We ran DFT-PBEsol on Ba2SiVS6 in P-3m1 (using the Ba2TiVS6 cell parameters) (remark: doubtful) and found that its spin polarization near EF is 97.17 % and its largest single-site spin moment (m_max) is 0.975 μB.